At the DFT (PBEsol) level, Sr₄SeTe₃ (Cmmm, #65) shows a lowest zone-center optical phonon frequency (negative if imaginary) of 50.53 cm^-1, an average ε∞ of 6.052 and a long-wavelength index of refraction (isotropic average) of 2.460.
At the PET-OMAD-S (machine-learned potential) level, TaW₃ (Immm, #71) (-2% equibiaxial strain in (001)) shows a lowest zone-center optical phonon frequency (negative if imaginary) of 131.2 cm^-1.
According to PET-OMat-S+D3(BJ) (machine-learned potential), GaSbSe₄ (P4̄2c, #112) (using the GaPSe₄ cell parameters) (remark: doubtful: it relaxed to a cell whose proportions differ from the given one's by over 8%) has a lowest zone-center optical phonon frequency (negative if imaginary) of 28.87 cm^-1.
According to r2SCAN meta-GGA, NbNi (P4/mmm, #123) has a lowest zone-center optical phonon frequency (negative if imaginary) of 183.9 cm^-1.
At the optPBE-vdW level, Cs₃RbSe₂ (P4̄m2, #115) shows a lowest zone-center optical phonon frequency (negative if imaginary) of 39.12 cm^-1.
According to PET-OMat-S (machine-learned potential), Sn₂Te₂SeS (Pm, #6) has a lowest zone-center optical phonon frequency (negative if imaginary) of 49.81 cm^-1.
At the DFT (PBEsol) level, SrOs₂O₆ (P3̄1m, #162) shows a lowest zone-center optical phonon frequency (negative if imaginary) of 103.3 cm^-1.
According to PET-OMat-S (machine-learned potential), HfAuCu₄ (F4̄3m, #216) (at 8 GPa) has a lowest zone-center optical phonon frequency (negative if imaginary) of 108.3 cm^-1.
At the BEEF-vdW level, Al2B (P-3m1) (on the lattice of Al2C) shows a lowest zone-center optical phonon frequency (negative if imaginary) of 275.6 cm^-1.
At the HSE06+D3(BJ) level, YLu₂F₃Br₆ (C2/m, #12) shows a lowest zone-center optical phonon frequency (negative if imaginary) of 40.77 cm^-1.
According to MACE-MPA-0 (machine-learned potential), RuAl₂ (I4/mmm, #139) (under uniaxial strain of -1.5% in the [110] direction) has a lowest zone-center optical phonon frequency (negative if imaginary) of 232.7 cm^-1.
At the r2SCAN meta-GGA level, Sc₂NbVO₇ (Cm, #8) shows a lowest zone-center optical phonon frequency (negative if imaginary) of 89.78 cm^-1.